Simulation summary

Ba3B2N4 (P212121) was studied in r2SCAN meta-GGA, where its energy separation between the two highest valence bands equals 0.00 eV. ReSbO6 (P21/m) was studied in r2SCAN meta-GGA, where its energy separation between the two highest valence bands equals 0.02 eV. Within r2SCAN+rVV10, K2SiSeS2 (C2/m) is found to have an energy separation between the two highest valence bands of 0.07 eV. Within r2SCAN meta-GGA, Na3Ag(NO3)4 (R32) is found to have an energy separation between the two highest valence bands of 0.00 eV. Within r2SCAN meta-GGA, Ba8Bi4O17 (I4mm) is found to have an energy separation between the two highest valence bands of 0.95 eV. Within r2SCAN meta-GGA, HfF4 (P42/m) is found to have an energy separation between the two highest valence bands of 0.00 eV. Within r2SCAN meta-GGA, RbGaSi3O8 (P-1) is found to have an energy separation between the two highest valence bands of 0.00 eV. CsBiSiS4 (P21/c) was studied in r2SCAN+rVV10, where its energy separation between the two highest valence bands equals 0.00 eV.